Computed values

| formula | symmetry | functional | modulus of elasticity in shear [GPa] | Young's modulus E [GPa] |
|---|---|---|---|---|
| Y5Ru3 | P63/mcm, hexagonal | PBEsol | 37 | 98 |
| Li2Ca4SiTe3 | Pmmn | r2SCAN | 27 | 65 |